{"compound": "Co1 F4 Sr1", "space_group": "No. 140", "method": "HSE06", "calculated smallest direct band-gap energy Eg,dir [eV]": 4.98}
{"compound": "Gd1 I6 Li1 Rb2", "space_group": "No. 225", "method": "HSE06", "calculated smallest direct band-gap energy Eg,dir [eV]": 3.77, "calculated fundamental gap including spin–orbit effects [eV]": 3.41}